## orthorhombic Y2Ni2S5 (#36)
r2SCAN results
calculated minimum direct band gap: 0.50 eV

## rhombohedral ZnPdF6 (#148)
HSE06 results
calculated minimum direct band gap: 3.87 eV

## orthorhombic PtSc2ZrO6 (#65)
HSE06 results
calculated minimum direct band gap: 2.20 eV
calculated E_gap with SO coupling: 1.96 eV

## monoclinic ZnAl2SnO6 (#8)
r²SCAN+rVV10 results
calculated minimum direct band gap: 2.09 eV

## wurtzite-derived ZnTiN2
HSE06 results
calculated minimum direct band gap: 3.98 eV

## monoclinic La2AlWN5 (#9)
r2SCAN results
calculated minimum direct band gap: 2.50 eV

## LiBe3O2(BO3) (P21)
HSE06 results
calculated minimum direct band gap: 8.57 eV

## V4Mo3O19 (P21/m)
HSE06 results
calculated minimum direct band gap: 3.35 eV

## Na2NiCoO4 (P2/m)
HSE06 results
calculated minimum direct band gap: 1.88 eV

## triclinic Mg3MoN4 (#1)
HSE06 results
calculated minimum direct band gap: 2.47 eV

## triclinic Mn(O2)(SO4)·7H2O (#2)
r²SCAN+U+rVV10 results
calculated minimum direct band gap: 1.42 eV

## triclinic B5C36N5 (#1)
HSE06 results
calculated minimum direct band gap: 0.52 eV

## monoclinic MoSe4 (#4)
r²SCAN+rVV10 results
calculated minimum direct band gap: 1.50 eV

## cubic CaCu3Ni2W2O12 (#201)
r2SCAN results
calculated minimum direct band gap: 1.16 eV

## orthorhombic Fr4SrCdPo4 (#23)
HSE06 results
calculated minimum direct band gap: 1.99 eV

## monoclinic K2ZnSb2Te5 (#11)
HSEsol results
calculated minimum direct band gap: 1.22 eV
calculated E_gap with SO coupling: 0.96 eV
D_calc: 5.05 g/cm^3
formation energy with respect to competing phases: 9 meV per atom